Calculated properties

Q: What does PET-OMAD-S (machine-learned potential) give for tetragonal Sc2ZrAlC [P4/mmm, tetragonal]?
A: The isotropic shear modulus μ (Hill approximation) is 86.40 GPa, the Young's modulus (Voigt–Reuss–Hill average) is 205.1 GPa, the C11 is 230.4 GPa, the C12 is 42.45 GPa, the C13 is 40.95 GPa and the C33 is 276.3 GPa.

Q: What does PET-MAD-S 1.6 (machine-learned potential) give for tetragonal CdBe2HgTe4 [I-42m, tetragonal]?
A: The isotropic shear modulus μ (Hill approximation) is 23.82 GPa, the Young's modulus (Voigt–Reuss–Hill average) is 61.27 GPa, the C11 is 66.94 GPa, the C12 is 36.12 GPa, the C13 is 37.68 GPa and the C33 is 73.75 GPa.